Calculated properties

Ba2MgB2S6(100) surface in C2/m, 9.9-Å-thick slab by DFT-LDA => ionisation energy 4.42 eV
SnGeSi4(100) surface in I-4m2, 8.0 Å layer with hydrogen surface passivation by optB86b-vdW => ionisation energy 4.58 eV
Ta2WMoO11 in R3m, 2D sheet, 1-layer by rVV10 (remark: doubtful) => ionisation energy 8.97 eV
nickel perrhenate (NiRe2O8) in P-3m1, 2D sheet, 1-layer by HISS => ionisation energy 10.26 eV